Q: What does RPBE//rev-vdW-DF2 give for the reaction Mo((CH3)3CN)* → Mo(CH3C(CH2)(CH3)N)* + H* on Mo(321) (remark: this method puts whole depositions too far uphill)?
A: The reaction energy (each species adsorbed separately) is 0.14 eV.

Task: estimate the rev-vdW-DF2 result for gaseous Zr(C13H21)(Me)3 (C13H21 has SMILES CC(C)(C)c1cc[c-](C(C)(C)C)c1) (from the crystal with space group P21/c, 4 formula units per primitive cell, hypothetical packing copied from the Hf analogue).
Answer: dipole moment 1.68 D and mean Zr-C bond length 2.425 Å

Task: estimate the HSE06 result for near-interfacial V_O in an amorphous ZrO2/SiO2 bilayer, both layers amorphous (0.3 Å into the amorphous ZrO2 from interface 1, total charge +2, reaction: H in the O vacancy + H on a nearby anion → the vacancy + H2) (remark: one path at one site in one model; the reactants have a lower arrangement; not checked against measurements).
Answer: forward barrier 1.71 eV and reaction energy (final less initial state) 0.12 eV

Task: estimate the optB88-vdW//rev-vdW-DF2 result for CH3OH* → CH3* + OH* on Al-terminated Al3Ta(110) (remark: the same calculation in rev-vdW-DF2 missed its lab check; a structure isn't fully relaxed; the program warned about an electronic state).
Answer: activation barrier from the adsorbed reactant 0.84 eV and energy of the transition state relative to the gas-phase reactant 0.08 eV

Q: What does r²SCAN+rVV10 give for the reaction O-H* + RuO4 → O-RuO3(OH)* on amorphous Si2N2O with 1.7 NH2, 3.4 OH and 3.4 NH per nm² (1.18 nm² cell) (remark: not checked against measurements; its edge-sharing tetrahedra may be unusually reactive; one patch of a glass that a learned potential made; the slab has a lower form)?
A: The reaction energy (from the separated reactants to the adsorbed products) is 0.10 eV.

Task: estimate the scalar-relativistic ωB97M-V result for an isolated pair of neutral Zn and Lu atoms (lowest electronic state found, relative to the separate atoms) (remark: not checked against measurements).
Answer: interaction energy (1.4 Å apart) 27.77 eV, interaction energy (1.5 Å apart) 18.93 eV, interaction energy (1.6 Å apart) 13.16 eV, interaction energy (1.8 Å apart) 6.657 eV, interaction energy (2 Å apart) 3.347 eV and interaction energy (2.2 Å apart) 1.440 eV

Task: estimate the r²SCAN+rVV10 result for polar orthorhombic (Pca21) ZrO2 with La on 6.25% of the cation sites and compensating vacancies on 1.56% of the O sites (stress-free, one quasi-random Zr30La2O63 cell, uniform polarization reversal through the tetragonal structure) (remark: not checked against measurements).
Answer: switching barrier 47.1 meV per formula unit, energy of the reversed state relative to the start, with the dopants left in place 40.2 meV per formula unit and spontaneous polarization (half the charge switched along c) 45.4 μC/cm²

Q: What does PBE0-D3(BJ)//ωB97X-D3(BJ) give for the gas-phase ion-pair formation e⁻ + SH(OiPr) → S(OiPr)⁺ + H⁻ + e⁻ (remark: not checked against measurements)?
A: The thermochemical threshold energy at 0 K is 10.89 eV.

Q: What does PBE0-D3(BJ)//ωB97X-D3(BJ) give for the reaction Si(NSi2H6)(g) + e⁻ → Si(g) + NSi2H6⁺(g, rearranged) + 2e⁻ (remark: not checked against measurements)?
A: The thermochemical threshold energy at 0 K is 10.30 eV.

Q: What does LDA on r²SCAN+rVV10 geometries give for a freestanding (001)-oriented HfO2 thin film 6 cation layers thick, cut from the ferroelectric orthorhombic Pca2_1 phase (polar axis ∥ c, 1×2 cell (52 Å²), OH⁻ adsorption on the (+) face and H⁺ adsorption on the (−) face, 2 each per cell) (remark: not checked against measurements; rough, as the bare film leaves this phase)?
A: The energy change from the bare film (per pair of charges put on the faces, taking up H2O, negative if favorable) is -1.625 eV.

Q: What does ωB97M-V//ωB97X-D3(BJ) give for the gas-phase dissociative electron attachment e⁻ + WOF4(NHMe2) → WOF4⁻ + HNMe2 (remark: not checked against measurements)?
A: The thermochemical threshold energy at 0 K is -1.25 eV.

Task: estimate the ωB97M-V//ωB97X-D3(BJ) result for SeOCl2⁻ formation by gas-phase elimination of atomic O from SeO2Cl2⁻ (remark: not checked against measurements).
Answer: dissociation energy at 0 K 2.88 eV

Q: What does transition-state theory on optB88-vdW//r²SCAN+rVV10 give for the reaction O-H* + Mo(PhEt)2 → O-Mo(PhEt)(PhEt·H)* (Mo(PhEt)2 = bis(ethylbenzene)molybdenum) at a full inhibitor layer of (dimethylamino)trimethylsilane (bound by SiMe3(NMe2) + H* → SiC3H9* + C2H7N; 2.7 per nm²) on a-Al2O3 with a surface OH coverage of 7.2 per nm² (1.11 nm² slab cell, gas phase at 10 Pa) (remark: not checked against measurements; a spectator ligand has slipped on or left its metal; crowded by its periodic images; one patch of a glass that a learned potential made; the product can fall back, so it assumes a further step that takes 1 s; the slab has a lower form; with estimated vibrations)?
A: The log10 of the net rate per site in s⁻¹, ignoring competing reactions (150 °C) is -41.4, the log10 of the net rate per site in s⁻¹, ignoring competing reactions (250 °C) is -36.6 and the log10 of the net rate per site in s⁻¹, ignoring competing reactions (350 °C) is -33.3.

Task: estimate the transition-state theory on rev-vdW-DF2//r²SCAN+rVV10 result for the reaction Si-H* + MoCl5 → Si-Cl* + MoHCl4 at a full inhibitor layer of butylphosphonic acid (bound by BuPO3H2 + H* → PC4H10O3* + H2; 5.1 per nm²) on dimerized Si(100)-(2×1) surface saturated with one H atom per dimer atom (1.18 nm² slab cell, gas phase at 10 Pa) (remark: not checked against measurements; a surface atom is drawn up, over an unknown barrier; from a constrained structure, not a true saddle; other bonds change too; with estimated vibrations).
Answer: log10 of the rate constant of the reaction from the adsorbed state in s⁻¹ (400 °C) -9.5

Q: What does r²SCAN molecular dynamics give for the recoil ejection of Cu from the surface of bare Cu(110) (kick along the outward normal to the Cu atom, which has 7 Cu-Cu bonds to the surface and is outermost, 0.72 nm² cell at 0 K, one trajectory after a recoil of 4.723 eV)?
A: The force pulling the Cu back (at 14.92 fs) is 1.48 eV/Å, the force pulling the Cu back (at 30.73 fs) is 1.67 eV/Å, the force pulling the Cu back (at 45.58 fs) is 1.72 eV/Å, the force pulling the Cu back (at 66.41 fs) is 1.42 eV/Å, the force pulling the Cu back (at 87.26 fs) is 1.07 eV/Å and the force pulling the Cu back (at 118.49 fs) is 0.79 eV/Å.

Task: estimate the optB88-vdW//rev-vdW-DF2 result for the splitting of surface-bound CH3CH2OH into surface-bound CH3CH2O and one H adatom on Ru(0001) with C6H5C2H5 preadsorbed at an areal density of 1.3 nm⁻² (1.59 nm² cell, PhEt: ethylbenzene) (remark: the same calculation in rev-vdW-DF2 missed its lab check on clean surfaces' barriers).
Answer: activation barrier from the adsorbed reactant 0.74 eV and reverse activation barrier from the separately adsorbed products 1.36 eV